DFT results

ZB GaAs, sodium-for-gallium substitution, charge -1, spin 1/2, about C3v symmetry, nucleus: As with 3 Ga at 2.44 Å and 1 Na at 2.68 Å, with the most spin by DD-PBE0 on HSE06 geometries (remark: rough, as it's sensitive to the k-mesh) -> ⁷⁵As NQCC 35.6 MHz